Simulation summary

gaseous Zr(NEtMe)⁻, triplet, anion of: (ethylmethylamido)zirconium; ωB97X-D3(BJ); internuclear separation R(Zr–N): 2.082 Å
first intermediate in the aqueous cleavage of the Zr-N bond of ZrF3-NHZr(OH)3 (a cluster model of the oxidised surface of a nitride of Zr) by HF2⁻, 3 further explicit waters, etchant at 1 mol/L, a path on which the metal first binds the new group; at this point: with the bond whole and a new group other than water on the metal; B3LYP-D4/C-PCM; Zr–N distance to the leaving group: 2.329 Å; Zr-O bond length (entering group): 2.089 Å; ∠(new bond, bond to LG): 91 °